{"compound": "amorphous B12Fe80Si8", "method": "r²SCAN", "remark": "a learned potential made the glass", "density [g/cm³]": 7.20}
{"compound": "amorphous Ti0.9Si0.1O2", "method": "r2SCAN+rVV10", "remark": "a learned potential made the glass", "density [g/cm³]": 3.74}
{"compound": "amorphous Hf0.54Lu0.46OxNy (N/(N+O) = 0.29)", "method": "r2SCAN+rVV10", "remark": "a learned potential made the glass", "density [g/cm³]": 9.539, "Young's modulus [GPa]": 137.794, "mean coordination of the cations": 5.824, "mean bond length [Å]": 2.182, "formation energy [eV/atom]": -3.109}
{"compound": "amorphous Ti28W72", "method": "r²SCAN", "remark": "a learned potential made the glass; some cells are partly ordered", "density [g/cm³]": 14.7}
{"compound": "amorphous N17Ni83", "method": "r²SCAN", "remark": "a learned potential made the glass; some cells are partly ordered", "density [g/cm³]": 8.20}
{"compound": "amorphous Ge11In14Te75", "method": "r2SCAN+rVV10", "remark": "a learned potential made the glass", "density [g/cm³]": 5.640, "Young's modulus [GPa]": 22.223, "mean coordination": 2.850, "mean bond length [Å]": 2.802, "formation energy [eV/atom]": -0.058}
{"compound": "amorphous In47Sn31Si22 oxide", "method": "r2SCAN+rVV10", "remark": "a learned potential made the glass", "density [g/cm³]": 5.77}
{"compound": "amorphous As18S39Se43", "method": "r2SCAN+rVV10", "remark": "a learned potential made the glass", "density [g/cm³]": 3.472, "Young's modulus [GPa]": 13.064, "mean coordination": 2.180, "mean bond length [Å]": 2.288, "formation energy [eV/atom]": 0.044}